* a-InGaZnO₄ at a low density of 5.24 g/cm³, O atom (bonded to 2 In and 1 Zn; 3.95 Å from the defect) at interstitial H (charge +1; as a hydroxyl; nearest metals Zn at 2.4 Å, Zn at 2.5 Å, In at 2.7 Å, Ga at 3.5 Å and In at 3.6 Å): LAK on r²SCAN geometries (remark: such values missed their lab check; a learned potential made the glass) quadrupole coupling C_Q of ¹⁷O 3.35 MHz